| Crystal | System | Theory | Remark | Weakening of adsorption relative to the clean surface (positive if weaker) [eV] |
|---|---|---|---|---|
| WCl5 on the Si-terminated tetragonal WSi2(112) surface at an initial I coverage of 5.6 atoms/nm² | periodic surface cell of 1.24 square nanometres | r2SCAN+rVV10//rev-vdW-DF2 | the same calculation in rev-vdW-DF2 missed its lab check on clean surfaces; the surface itself rearranges; the layer rearranges into a higher form than its reference, and a lower one may exist; the layer has a lower arrangement that the search missed; may include a further rebuilding of the surface; it binds differently on the clean surface | 2.47 |
| SiH3 adsorbed at Ni/Si-terminated NiSi(111) with 1.9 nm⁻² of pre-adsorbed Me-amd | 1.54 nm² cell, Me-amd: N,N'-dimethylacetamidinate | rev-vdW-DF2 | this method missed its lab check on clean surfaces; the layer rearranges into a higher form than its reference, and a lower one may exist; the search may have missed a lower arrangement of the layer; the clean surface's cell may differ in width | 0.18 |
| atomic H on Me-amd-precovered (1.9 nm⁻²) Ru(0001) | 1.59 nm² cell, Me-amd: N,N'-dimethylacetamidinate | rev-vdW-DF2 | this method missed its lab check on clean surfaces; the clean surface's cell may differ in width | 0.09 |
| MoO2I2 adsorbed on Mo(110) precovered with 5.3 I per nm² | 1.12 nm² cell | RPBE//rev-vdW-DF2 | the same calculation in rev-vdW-DF2 missed its lab check on clean surfaces; the layer rearranges into a higher form than its reference, and a lower one may exist; it may split as it lands | 3.65 |
| CoCl adsorbed on Al/Co-terminated CoAl(110) precovered with 3.3 CH3CH(CH2)CH3 per nm² | 0.91 nm² cell | RPBE//rev-vdW-DF2 | the same calculation in rev-vdW-DF2 missed its lab check on clean surfaces; the program warned about an electronic state | -0.09 |
| adsorbed Al(CH3)3 on Rh(111) bearing 1.3 preadsorbed 1,1,1,5,5,5-hexafluoroacetylacetonate (hfac) groups per nm² | 1.57 nm² cell, hfac: hexafluoroacetylacetonate | RPBE//rev-vdW-DF2 | the same calculation in rev-vdW-DF2 missed its lab check on clean surfaces; an adsorbed state may be short-lived; the clean surface's cell may differ in width | 0.07 |
| Si3H8 on Ni-terminated δ-Ni2Si(100) (b < a < c setting) with 5.7 Cl nm⁻² preadsorbed | periodic surface cell of 1.05 square nanometres | RPBE//rev-vdW-DF2 | the same calculation in rev-vdW-DF2 missed its lab check on clean surfaces; an adsorbed state may be short-lived; it may split as it lands; an adsorbate has partly split | 1.81 |
| IrCl(CO)3(ads) on (Al,Ir)-terminated IrAl(110) with CH3(ads) already present at 5.9 nm⁻² | periodic surface cell of 1.02 square nanometres | rev-vdW-DF2 | this method missed its lab check on clean surfaces; an adsorbed state may be short-lived; it may split as it lands | 0.43 |